DFT results

formula & symmetry & case & method & remark & result \\
\hline
Sr₃CaMnO₆ & No. 167 & - & r2SCAN+U & - & centroid of the Sr-projected phonon DOS 147 1/cm; centroid of the Ca-projected phonon DOS 266 1/cm; centroid of the Mn-projected phonon DOS 329 1/cm; centroid of the O-projected phonon DOS 386 1/cm \\
CdZn₄O₅ & No. 119 & evaluated at temperature T = 300 K & DFT (r2SCAN) & - & lattice thermal conductivity κ_L in the a direction 18 W/(m K); lattice thermal conductivity κ_l in the b direction 18 W/(m K); κ_L along c 8.3 W/(m K) \\
PrAsO₄ (praseodymium arsenate) & No. 88 & p-type transport & r2SCAN with spin–orbit coupling & The holes are so heavy that they may hop rather than move in bands, which the calculation assumes & (PF/τ)_max (300 K) 19 ×10¹⁰ W/(m K² s); (PF/τ)_max (600 K) 27 ×10¹⁰ W/(m K² s); (PF/τ)_max (900 K) 30 ×10¹⁰ W/(m K² s) \\
1T-tantalum diselenide & - & - & r2SCAN+rVV10 & - & centroid of the Ta-projected phonon DOS 113 1/cm; centroid of the Se-projected phonon DOS 176 1/cm \\
BaAg₂SnTeSe₃ & No. 1 & - & r2SCAN+rVV10 and r2SCAN & signs depend on the cell's orientation & piezoelectric strain coefficient d11 10.7 pC/N; piezoelectric strain coefficient d12 -5.9 pC/N; piezoelectric strain coefficient d13 -1.1 pC/N; piezoelectric strain coefficient d14 -5.9 pC/N; piezoelectric strain coefficient d15 -0.3 pC/N; piezoelectric strain coefficient d16 -3.5 pC/N \\
BiTaO4 & Pnna & - & DFT (r2SCAN) & - & mean linear thermal expansivity at 1000 K 4.5 ppm/°C; mean linear thermal expansivity at 1300 K 4.6 ppm/°C \\
Bi₂Se₂S & No. 160 & evaluated at temperature T = 300 K & r2SCAN+rVV10 & - & lattice thermal conductivity κ_L in the a direction 2.6 W/(m K); lattice thermal conductivity κ_l in the b direction 2.6 W/(m K); κ_L along c 0.76 W/(m K) \\
D022 tantalum trialuminide & - & - & r2SCAN with spin–orbit coupling & The undoped crystal's own electrons and holes change the coefficient by 10 μV/K or more up to 10²¹ per cm³ at 300 K, up to 10²¹ at 600 K and up to 10²¹ at 900 K, and the second set's often at heavier doping and lower temperature too. Those values, of which some even have their sign reversed, hang on the overlap, and on giving electrons and holes the same relaxation time. HSE06 gives these bands no gap & thermoelectric power of the undoped crystal at room temperature -13 μV/K; thermoelectric power of the undoped crystal at 600 K -7 μV/K; thermoelectric power of the undoped crystal at 900 K -7 μV/K \\